Ta-Rh-Pt compound TaRh₆Pt₅ (space group Cmmm), silver replacing platinum (site 2 of 3), 1 in 15; BEEF-vdW (remark: doubtful: it includes the strain energy of another functional's geometry); substitutional energy 1.3 eV
Ga₂GeO₅ (space group Pnnm), cadmium replacing gallium (6-fold site), 1 in 8; MACE-MPA-0 (machine-learned potential); substitutional energy 3.3 eV
KZn2BO3Br2 (space group R32), As substituting for O, 1 in 12; PBEsol; substitutional energy 5.8 eV
Nb₃WAl₂C₂ (niobium tungsten aluminum carbide) (space group P3m1), silicon replacing carbon (next to 6 Nb), 1 in 8; PET-OMat-S (machine-learned potential); substitutional energy 3.1 eV
Mg₂PN₃ (space group Cmc2₁), palladium replacing magnesium, 1 in 12; HSE06; substitutional energy 4.1 eV
ZnBi₂O₄ (zinc bismuth oxide) (space group C2/m), germanium replacing bismuth, 1 in 8; HSE06 (remark: doubtful: it includes the strain energy of another functional's geometry); substitutional energy 0.2 eV
Y₂CuZnAs₂O₂ (space group P4̄m2), gallium replacing zinc, 1 in 4; vdW-DF2 (remark: doubtful: it includes the strain energy of another functional's geometry); substitutional energy 0.1 eV
D019 WIr₃, silver replacing iridium, 1 in 18; r2SCAN+SOC (remark: doubtful: it includes the strain energy of another functional's geometry); substitutional energy 2.3 eV
In7AlAs8 (space group I-4m2), Zn substituting for In (site 2 of 2), 1 in 14; PBEsol (remark: doubtful); substitutional energy 0.5 eV
Pa₃As₄ (protactinium arsenide) (space group I4̄3d), bismuth replacing arsenic, 1 in 16; rMS-RPBEl (remark: doubtful: it includes the strain energy of another functional's geometry); substitutional energy 2.0 eV
rock-salt HfN (space group Fm3̄m), aluminum replacing hafnium, 1 in 16; MACE-MPA-0 (machine-learned potential); substitutional energy 2.3 eV
cubic Laves phase NbCr₂, magnesium replacing niobium, 1 in 8; rev-vdW-DF2 (remark: doubtful: it includes the strain energy of another functional's geometry); substitutional energy 1.1 eV